Simulation summary

r2SCAN+rVV10 predicts that a shorted capacitor of polar (Pca21) HfO2 (111) between Ru(0001) electrodes (6 cation planes thick, hcp Ru strained to fit the film, abrupt single-domain model, polarization counted from cubic fluorite, with 1 O added for each outermost cation at its top interface, polarized toward the top interface, at the interface that the polarization points away from) (remark: not checked against measurements) has an interfacial separation (outermost film cations to first electrode plane) of 2.92 Å, a first-layer buckling of the electrode of 0.15 Å, an area-normalized Bader charge of the adjacent half-electrode of 1.46 e/nm², a mean QTAIM charge of the outermost O atoms in the film of -1.24 e and a maximum height of the film's O atoms above its outermost cation plane of 1.00 Å.
G0W0@ωB97X-D3(BJ)//ωB97X-D3(BJ) predicts that gaseous SbOBr2 (name: dibromooxoantimony) (remark: not checked against measurements) has a binding energy of the occupied level numbered 19 from the HOMO, degenerate sets counted once of 28.5 eV and a binding energy of the occupied level numbered 20 from the HOMO, degenerate sets counted once of 30.5 eV.
DFT (PBEsol) gives the Si adatom on the (111) surface of Cu (copper) [Fm-3m, cubic] (close-packed, square-faceted A steps separated by 12.4 Å terraces on unreconstructed vicinal (557), one Si for every 7.6 Å of step) (remark: the same calculation in r2SCAN+rVV10 missed its lab check) a step binding energy (most stable step site vs. most stable terrace site, positive if the step is favored) of 1.05 eV, a ΔE_step per unit step length (Si, terrace → step) of -138 meV/Å, a dilute-limit Boltzmann estimate of log10(best step site occupancy/best terrace site occupancy) at 25 °C of 17.7, a dilute-limit Boltzmann estimate of log10(best step site occupancy/best terrace site occupancy) at 200 °C of 11.2 and a dilute-limit Boltzmann estimate of log10(best step site occupancy/best terrace site occupancy) at 400 °C of 7.8.
LAK on r2SCAN geometries predicts that an O atom (bonded to 4 In; to 3 In without the defect; 2.75 Å from the defect) at an O vacancy holding two H (charge 0; as two H on metals; the missing O was bonded to 4 In; nearest metals In at 2.0 Å, In at 2.2 Å, In at 2.3 Å, In at 2.4 Å and In at 3.3 Å) in amorphous form of In2O3 (remark: such values missed their lab check; a learned potential made the glass) has a ¹⁷O quadrupole coupling constant (C_Q) of 3.24 MHz.
r2SCAN+rVV10 on r2SCAN geometries predicts that an extra W atom in organosilicate glass (SiCOH) with CH2 as a quarter of its bridges (q = 0, mean over supercells) (remark: not checked against measurements; the glass is a bond-switching model; an electronic state is unsure; a saddle is unconfirmed; a lower path may be missing) has a migration barrier over 10 Å from the lowest-energy site of 3.77 eV.
transition-state theory with Eckart tunneling on r2SCAN-D4//ωB97X-D3(BJ) predicts that the abstraction reaction Ta(CH3O)5 + NH2 → Ta(CH3O)4(HCHO) + NH3 in the gas phase (remark: not checked against measurements; overstated, as the saddle lies below the reactants) has a log10 of the high-pressure-limit rate constant (cm³ molecule⁻¹ s⁻¹) at 100 °C of -9.3, a log10 of the high-pressure-limit rate constant (cm³ molecule⁻¹ s⁻¹) at 200 °C of -9.4, a log10 of the high-pressure-limit rate constant (cm³ molecule⁻¹ s⁻¹) at 300 °C of -9.9 and a log10 of the high-pressure-limit rate constant (cm³ molecule⁻¹ s⁻¹) at 400 °C of -10.4.
DD-PBE0 gives an O vacancy in amorphous In-Nb oxide (In:Nb = 5:1) (remark: a learned potential made the glass; not checked against measurements; single trapped electrons weren't searched, and may be lower in hybrids; some of its traps are shallow in r2SCAN, and may ionise in a larger cell; at some sites another trap is over 1 eV lower) a σ[ε(+2/0)], site-to-site of 0.44 eV and a σ of ε(+2/0) over sites, after any downhill hop at each charge of 0.51 eV.
r2SCAN+rVV10 predicts that the band of the rock of CH3 bonded to Si (mixed with the antisymmetric Si-C stretch of CH3 bonded to Si; the 2nd highest in wavenumber of 3 such; 2 modes per cell) at the reacting site after the step SiMe3(NMe2) → SiMe3* + NMe2* on half a monolayer of O in threefold-hollow sites on Mo(110), 2×1 (in-plane cell area of 1.1 nm²) (remark: the product may have lower forms) has a contrib. of named motion to band of 45 %.
r2SCAN meta-GGA predicts that Se segregant at the N-terminated Cu(111)/TiN(111) coincidence interface (solute occupying an Cu site 0.8 Å from the interface plane, one per 0.66 nm², surface cells matched 4:3, rotated by 30°, TiN strained -2.4% and -2.4%) (remark: not checked against measurements; an idealized interface, with no sites tried inside the TiN) has a segregation energy relative to a substitutional site in bulk Cu (negative = favorable segregation) of 0.31 eV.
harmonic transition-state theory on optB88-vdW//rev-vdW-DF2 predicts that the reaction Ti(N(CH3)2)2Cl* → Ti(N(CH3)2)Cl* + N(CH3)2* on Si/Ti-terminated Ti5Si3(0001) (remark: the same calculation in rev-vdW-DF2 missed its lab check on barriers; the program warned about an electronic state) has a log10 of the rate constant of the forward reaction in s⁻¹ at 200 °C of 7.2, a log10 of the rate constant of the forward reaction in s⁻¹ at 300 °C of 8.2, a log10 of the rate constant of the forward reaction in s⁻¹ at 400 °C of 9.0 and a common logarithm of the rate constant of the back reaction in s⁻¹ per site, at 300 °C and unit coverages of 8.7.
PBEsol on HSE06 geometries gives a pair made of vanadium replacing silicon and a carbon interstitial in 4H-silicon carbide (4H polytype, charge +2, spin 1/2, on the quasi-cubic site of Si, about Cs symmetry, nucleus: Si with 4 C at 1.87 to 1.88 Å, 3.27 Å from the atom with the most spin, mean of 2 alike) (remark: the isotropic part lacks core polarization) an A_iso(²⁹Si) of -15.4 MHz and a ²⁹Si anisotropic hyperfine parameter b (with A∥ = a + 2b) of -1.56 MHz.
HISS gives Au on Si's site in zinc-blende SiGe [F-43m] (an ordered alloy, net spin 1 μB at charge 0 and 0 μB at charge -1) (remark: the spin is unsure; a lower electronic state was found; from an extrapolated curve; such barriers missed their lab check, and real ones can be far lower) a classical electron capture barrier at charge 0 from the configuration coordinate diagram of 0.77 eV and a classical barrier for hole capture at charge state -1 (configuration-coordinate diagram) of 0.35 eV.
LAK on r2SCAN geometries gives an O atom (neighbours Zn at 1.96 Å (which has 4 O), In at 2.09 Å (5 O), Zn at 2.12 Å (5 O), In at 2.19 Å (4 O); 3.59 Å from the defect) at an O vacancy holding one H (charge 0; as H on metal; the missing O was bonded to 3 In; nearest metals In at 2.1 Å, In at 2.2 Å, In at 2.8 Å, In at 3.5 Å and Zn at 3.6 Å) in amorphous In-Zn oxide (In:Zn = 1:5) (remark: not checked against measurements; a learned potential made the glass; it may ionize in a larger cell; this form is never the stable one in HSE06) an A_iso(¹⁷O) of -50.2 MHz, a smallest-magnitude principal value of the ¹⁷O hyperfine tensor of -40.3 MHz, a ¹⁷O hyperfine tensor eigenvalue of second-largest magnitude of -41.0 MHz and a largest-magnitude ¹⁷O A-tensor principal component of -69.2 MHz.
HSE06 hybrid DFT predicts that an O vacancy with added 2 H near the interface of amorphous HfO2 on amorphous SiO2 (2.7 Å into the amorphous HfO2 from interface 1) (remark: one site in one model; not checked against measurements) has an E_b (positive = bound) vs. 2 isolated interstitial H atoms 3.8 Å into a-HfO2, E_F at the CBM of a-HfO2 of 0.27 eV.
RPBE//rev-vdW-DF2 predicts that the AlH(CH3)2 adsorbate on the aluminum-terminated (110) face of Al3Ti already covered by 17.1 additional aluminum atoms per square nanometer (in-plane cell area 1.4 nm²) (remark: the same calculation in rev-vdW-DF2 missed its lab check on clean surfaces; an adsorbed state may be short-lived) has a change in adsorption energy relative to the clean surface (positive = weaker binding) of 0.16 eV.
ωB97M-V/C-PCM//B3LYP-D4 gives the wet-chemical oxidation of the Si-H bond of edge SiH-H on an H-capped Si₁₀ cluster approximating a Si(100) surface, by H2O2 with added NH3, in water (microsolvated by 3 additional waters, 1 M etchant with its components preassociated, oxidation via a stepwise route) (remark: this method missed its lab check) a Gibbs free energy of the reactant complex relative to the separated reactants at 25 °C of 40.3 kJ/mol, a ΔG of TS1 for Si-O bond formation at 25 °C with respect to the separate reactants of 74.6 kJ/mol, a Gibbs free energy of the intermediate (adduct) relative to the separated reactants at 25 °C of 53.8 kJ/mol and a G(product complex) − G(separated reactants) at 25 °C of -379.3 kJ/mol.
rev-vdW-DF2 predicts that the band of the antisymmetric C-H stretch of CH3 bonded to N (the higher in wavenumber of 2 such; 2 modes per cell) at the reacting site after the step SiMe3(NMe2) → SiMe3* + NMe2* on uncovered GaAs(110) (in-plane cell area of 1.4 nm²) (remark: not checked against measurements; the product may have lower forms) has a per-cell infrared absorption intensity for light polarized normal to the surface of 4.9 km/mol.
r2SCAN+rVV10 predicts that the band of the scissor of PH2 bonded to Si (one mode per cell) at the reacting site after the step PH3(g) → PH2* + H* (at the two atoms of one dimer (bare Si and bare Si)) on clean Si0.75Ge0.25(001)-2×1 (2.4 nm² cell) (remark: the product may have lower forms) has an ω_harm of 1074 cm⁻¹ and a harmonic frequency with H replaced by D of 771 cm⁻¹.
DFT (PBEsol) predicts that a periodic (111) heterostructure of alternating SrTiO3 and BaZrO3 perovskite layers (cation planes alternating 1 then 1, stress-free, P1, a ≤ b ≤ c in pseudocubic axes, single domain at 0 K, constant-strain (clamped)) (remark: the same calculation in r2SCAN+rVV10 missed its lab check; a very soft mode makes the permittivity uncertain normal to the layers; its symmetry isn't settled; omits the quantum motion that keeps real SrTiO3 non-polar) has a minimum eigenvalue of the total (electronic + ionic) dielectric tensor of 89.7, an intermediate principal static relative permittivity of 175 and a largest principal static dielectric constant of 250.
transition-state theory on r2SCAN+rVV10 predicts that a single sodium atom on the (0001) face of titanium (remark: this method missed its lab check on barriers; a barrier under about 0.01 eV isn't resolved; the prefactor is assumed, and may be tenfold off; only a scale, as the barrier is under 3 kT) has a single-path hopping rate in the most favorable direction at 25 °C of 4.9e+12 s⁻¹, a single-path hopping rate in the most favorable direction at 100 °C of 6.5e+12 s⁻¹, a single-path hopping rate in the most favorable direction at 250 °C of 9.5e+12 s⁻¹ and a single-path hopping rate in the most favorable direction at 400 °C of 1.3e+13 s⁻¹.
PBE0-D3(BJ)/SMD//B3LYP-D4 with 12 explicit outer waters gives the aqueous-phase deprotonation [Au(C2HO4)(H2O)3]²⁺ → [Au(C2O4)(H2O)2]⁺ + H⁺ + H2O (ligand, in any protonation state: oxalate) (remark: the same calculation in ωB97M-V/SMD missed its lab check; the method's mean absolute error on like measurements is 2.2 log units; a species may have a lower form) an ionisation constant pKa at 25 °C of -7.6.
B3LYP-D4/C-PCM with 12 explicit outer waters predicts that [Zn(C6H12NO4)(H2O)2]+ in water (octahedral, singlet, ligand bound by 2 alcohol OH, 1 amine N and 1 carboxyl O, protonated at coordinated alcohol O ×2; ligand, in any protonation state: bicinate) has a mean Zn–O_carboxyl distance of 2.112 Å, a mean bond length from Zn to the ligand's alcohol OH of 2.186 Å, an average Zn–N(amino) bond distance of 2.180 Å, a mean Zn–O(aqua) distance of 2.106 Å, a number of solute–H···OH₂ hydrogen bonds to the outer waters of 6 and a total number of HBs accepted from the outer solvating waters of 5.
LDA on r2SCAN+rVV10 geometries gives an MFM capacitor at 0 V (ferroelectric: Pca21 Hf0.5Zr0.5O2 (111), both electrodes: Pt (111)) (6 cation planes thick, ordered alloy, fcc Pt strained to fit the film, abrupt single-domain model, polarization counted from cubic fluorite, with 1/2 O removed for each outermost cation at its top interface, polarized toward the top interface) (remark: not checked against measurements; an electrode reconstructed) a through-thickness electric field in the film (positive along P, negative against it) of -1.5 MV/cm.
optB88-vdW//rev-vdW-DF2 gives the reaction Mo(N(CH3)2)* → Mo(CH3NCH2)* + H* on Mo/Si-terminated tetragonal MoSi2(110) (remark: the same calculation in rev-vdW-DF2 missed its lab check; the barrier may be too low, as DFT didn't follow the whole path) an energy barrier for the surface reaction from the adsorbed initial state of 0.66 eV.
DFT (PBEsol) gives wurtzite ZnO with Na on 8.33% of the cation sites and Sc on 8.33% of the cation sites (stress-free, one quasi-random Zn40Na4Sc4O48 cell, uniform polarization reversal through the layered hexagonal structure) (remark: the same calculation in r2SCAN+rVV10 missed its lab check; real films switch at far lower fields) a forward intrinsic coercive field (maximum-slope estimate from the switching path) of 11.7 MV/cm and a backward-switching intrinsic E_c, from the steepest gradient of the energy–polarization path of 8.8 MV/cm.
r2SCAN-D4/SMD//B3LYP-D4 gives aqueous-phase Si–Br bond breaking by F⁻ attack on a Si(SiH3)3–Br cluster representing silicon after halogen etching (associative attack at 1 molar etchant, with 3 more water molecules included explicitly) (remark: this method missed its lab check; rough, as its top isn't a saddle) a maximum Gibbs energy rise from the reactants or any minimum to a later transition state at 25 °C of 36.3 kJ/mol and a log10 of the per-bond transition state theory rate in s⁻¹ at 25 °C in 1 M etchant of 6.4.
r2SCAN+rVV10 predicts that the band of the symmetric C-H stretch of CH3 bonded to Si (3 modes per cell) at the reacting site after the step O-H* + SiMe3(NMe2) → O-SiMe3* + HNMe2 on α-quartz SiO2(10-10) with 7.6 vicinal silanols per nm² (1.3 nm² cell) (remark: such values missed their lab check in r2SCAN+rVV10; the product may have lower forms) has an intensity-weighted mean harmonic frequency of 3022 cm⁻¹, a Morse estimate of the anharmonic vibrational wave number of 2897 cm⁻¹ and a harmonic frequency with H replaced by D of 2172 cm⁻¹.
rev-vdW-DF2 predicts that an ordered monolayer of the phosphonic acid C6H7O3P (R-PO(OH)2 → RPO3H* + H*, R = phenyl, H* on a surface anion) on bare (10-10) surface of AlN (coverage 4.32 molecules nm⁻², 2 per surface cell) (remark: this kind of calculation missed its lab check; such changes were mostly too negative; protons moved, so the layer isn't quite the equation's product; the molecules pull a cation off the surface, and may etch it) has a surface-dipole contribution to the work function change on coating (vacuum-level step, no band bending) of -0.32 eV.
r2SCAN+rVV10 gives the band of the scissor of NH2 bonded to N and Rh (one mode per cell) at the reacting site after the step N2H4 → NHNH2* + H* (N2H4 dissociates at a bond to H) on pristine Rh(111) (in-plane cell area of 1.0 nm²) (remark: such values missed their lab check in r2SCAN+rVV10; the product may have lower forms) an ω_harm of 1590 cm⁻¹ and a harmonic frequency with H replaced by D of 1172 cm⁻¹.
rev-vdW-DF2 gives solid B3S3Br3 (SMILES BrB1SB(Br)SB(Br)S1) (molecular crystal, space group P21/c, 4 formula units per primitive cell) (remark: this method missed its lab check on differences between like compounds) a Δ_subE_ZPE of -1.4 kJ/mol.
PBE0-D3(BJ)//ωB97X-D3(BJ) predicts that the gas-phase ligand exchange Ta((CH3)3CN)(N(CH3)2)3 + SiH2Cl2 → Ta((CH3)3CN)(N(CH3)2)2Cl + SiH2ClN(CH3)2 (remark: not checked against measurements) has a relative enthalpy ΔH of the singlet TS in step 2 of 2 at 298 K (separated reactants as zero) of -9.4 kJ/mol.
r2SCAN meta-GGA gives an O atom (bonded to 1 In and 2 Ga; 2.97 Å from the defect) at an O vacancy (charge 0; the missing O was bonded to 1 In and 2 Ga; nearest metals Ga at 1.5 Å, Ga at 1.7 Å, In at 2.2 Å, Ga at 3.5 Å and Ga at 3.6 Å) in amorphous ternary oxide containing indium and gallium in a mole ratio of 1 to 5 (remark: not checked against measurements; a learned potential made the glass; with the core hole its sign may differ) an initial-state O 1s core-level shift (CLS) from the mean O binding energy in the defect-free film of 0.20 eV and an initial-state ΔBE(O 1s) vs. the same atom without the defect of 0.10 eV.